{"compound": "Cs3CaHg2F9", "space_group": "P-3m1", "method": "DFT (r2SCAN)", "electron density-of-states effective mass [m_e]": 0.55, "effective density of states in the conduction band at 300 K [cm^-3]": 1e+19, "energy separation to the next conduction band [eV]": 2.28, "hole effective mass [m_e]": 3.0, "m*_DOS,h [m_e]": 12, "valence band effective density of states N_v at 300 K [cm^-3]": 1.1e+21}
{"compound": "tetragonal La2ScSn2", "space_group": "P4/mbm", "method": "DFT (r2SCAN)", "bulk modulus [GPa]": 61}
{"compound": "YMnInTe3", "space_group": "Cmcm", "method": "r2SCAN+rVV10", "effective mass of holes in the a direction [m_e]": 0.39, "effective mass of holes in the b direction [m_e]": 0.72, "effective hole mass along the crystallographic c axis [m_e]": 1.1}
{"compound": "monoclinic RbPN2", "space_group": "C2/c", "method": "DFT (r2SCAN)", "cell volume per atom [Å3/atom]": 17.8}
{"compound": "tetragonal ordered HgTe0.5S0.5", "space_group": "P-4m2", "method": "r2SCAN+rVV10", "Re(ε) at 633 nm": 9.6, "imaginary part of the dielectric constant at a wavelength of 633 nm": 6.7}
{"compound": "monoclinic Sc8Hf2Zr", "space_group": "C2/m", "method": "DFT (r2SCAN)", "magnetic moment [Bohr magnetons per atom]": 0.00}
{"compound": "stillwellite-type PbBPO5", "method": "r2SCAN shifted to the HSE06 gap with spin–orbit coupling", "optical absorption edge at 1 μm⁻¹ (direct transitions only) [eV]": 5.53, "calculated absorption edge offset above E_g [eV]": 0.07, "optical absorption edge at 10 μm⁻¹ (direct transitions only) [eV]": 5.63, "direct absorption coefficient at 589 nm [per μm]": 0.00, "ideal solar cell efficiency for a 0.5 μm thick absorber with direct absorption only [%]": 0.0}
{"compound": "Ba2ScNpO6", "space_group": "C2/m", "method": "DFT (r2SCAN)", "hole effective mass at 19° from the a axis [m_e]": 2.9, "effective mass of holes in the b direction [m_e]": 4.5, "hole eff. mass (19° from ab-plane normal) [m_e]": 8.3}
{"compound": "monoclinic Bi2IrS4Br", "space_group": "C2/m", "method": "r2SCAN+rVV10", "electron effective mass [m_e]": 0.48}
{"compound": "Y2ScAgO", "space_group": "P4/mmm", "method": "DFT (r2SCAN)", "Re(ε) at 633 nm": 1.8, "imaginary part of the dielectric constant at a wavelength of 633 nm": 16}
{"compound": "triclinic CaNbO4", "space_group": "P-1", "method": "r2SCAN shifted to the HSE06 gap", "refractive index n (λ → ∞)": 1.93, "ε_inf": 3.74, "index of refraction n for 589 nm light": 1.98, "long-wavelength birefringence": 0.173, "birefringence at 589 nm": 0.192, "Abbe number": 31}
{"compound": "triclinic Bi6MgO4(AsO4)4", "space_group": "P-1", "method": "DFT (r2SCAN)", "first-order pressure coefficient of the electronic gap [meV/GPa]": 49.6, "calculated ∂E_g/∂(ln V) [eV]": -2.66, "calculated slope of the minimum direct gap vs. ln(V/V_0) [eV]": -1.85, "B [GPa]": 53.6}